At the DD-PBE0 level, oxygen vacancy containing two hydrogen atoms, low-density amorphous InGaZnO4, 4.75 g/cc (8 electron-trapping sites sampled, Fermi level at the CBM) (remark: a learned potential made the glass; not checked against measurements) shows a fraction of sites with stable charge state 0 of 100 %.